Computed values

Q: What does r2SCAN meta-GGA give for a neutral K vacancy defect in orthorhombic K₂SbNbO₆ in Pmm2, orthorhombic (40-atom simulation cell) (remark: doubtful: the moment doesn't fit the electron count, so bands are partly filled on this k-mesh)?
A: The cell spin magnetic moment is 0.697 μ_B and the maximum site-projected spin moment is 0.051 μ_B.